Within r²SCAN, an O vacancy with added S near the interface of amorphous Al2O3 on amorphous InGaZnO4 (0.4 Å into the amorphous Al2O3 from interface 2) (remark: one site in one model; a metastable level in HSE06; the glass itself may hold the carrier; a nearby site is lower; a lower state of another sort isn't counted; includes a wider rearrangement of the stack; the same calculation in HSE06 missed its lab check) is found to have a transition level above valence band of amorphous InGaZnO4 (+1/0) of 0.60 eV. Within TASK, an O vacancy near the interface of amorphous SiO2 on amorphous InGaZnO4 (model 2) (3.2 Å into the amorphous InGaZnO4 from interface 1, at a site bonded to 2 Ga + 1 Zn) (remark: one site in one model; a metastable level in HSE06; not converged with the cell's size; the same calculation in HSE06 missed its lab check) is found to have a transition level above valence band of amorphous InGaZnO4 (+1/0) of 1.22 eV.